Q: What does DFT-LDA give for manganese iridium phosphide (MnIrP) [P-62m, hexagonal]?
A: The magnetic moment is 1.04 μB per atom.

Q: What does HSE06 hybrid DFT give for Rb2CaSe2O8 [R-3m] (-0.75% biaxial strain in the (0001) plane)?
A: The computed band gap E<sub>g</sub> is 6.03 eV.

Task: estimate the rVV10 result for CH6BF4N3 [R3m] (at 3 GPa) (remark: without LO-TO splitting).
Answer: highest Γ-point phonon frequency 3530 cm⁻¹

Task: estimate the optPBE-vdW result for Ti<sub>3</sub>NbZn<sub>8</sub> intermetallic [P3m1, trigonal].
Answer: magnetic moment 0.27 μB per atom

Task: estimate the PET-OMAD-S (machine-learned potential) result for barium platinum silicide (BaPtSi<sub>3</sub>) [I4mm, tetragonal] (-3% biaxial strain in the (001) plane).
Answer: cell volume per atom 18.6 Å³/atom

Task: estimate the mBEEF result for Ba2ZrS2Te2 [I4/mmm].
Answer: conduction-band effective mass 0.33 m₀

Q: What does MS1 give for silver bifluoride [P6<sub>3</sub>/mmc, hexagonal] (+2.4% biaxial strain in the (0001) plane)?
A: The orientationally averaged effective hole mass (harmonic average) is 4.876 m₀, the E(ε) − E(0) is 1.242 meV/atom and the mean in-plane normal stress in the tension-positive convention is 0.706 GPa.

Q: What does evGW0@PBEsol give for silane [C2/c, monoclinic]?
A: The computed minimum direct band gap is 9.869 eV.